DFT (PBEsol) gives cubic NaTaO3 a volumetric mass density of 6.791 g cm⁻³, an average nearest-neighbor distance ⟨dNN⟩ of 2.138 Å, a lattice constant a of 3.949 Å and a shortest Ta–X distance (X any atom) of 1.975 Å. When NaTaO3 (Pm-3m) is measured, a = 3.89 Å (perovskite, cubic perovskite cell). When NaTaO3 (Pnma) is measured, the density is 7.127 g/cm³ (single crystal).
MACE-MPA-0 (machine-learned potential) predicts that NbVO4 [Pmc21] has a volume per atom of 13.0 Å³/atom.